First-principles data

Formula, System, Functional, Remark, Log10 of the uptake rate on Ru(0001) over that on SiO2 (150 °C), Log10 of the uptake rate on Ru(0001) over that on SiO2 (250 °C), Log10 of the uptake rate on Ru(0001) over that on SiO2 (350 °C)
"pair of bare Ru(0001) and, as its reference, amorphous SiO2 with 4.1 OH/nm²", "initial uptake of bis(cyclopentadienyl)ruthenium after the inhibitor trimethoxy(propyl)silane (100 Pa; a full layer wherever it stays), under 10 Pa of precursor", transition-state theory on optB88-vdW//r2SCAN+rVV10 (no better than guessing on published processes), "r2SCAN+rVV10 missed its lab check on sticking probabilities; first steps on ideal surfaces, not a film's selectivity; one patch of a glass that a learned potential made; the slab has a lower form; this approach missed its lab check on selectivity; uptake on Ru(0001) may be too high", 6.3, 41.4, 34.9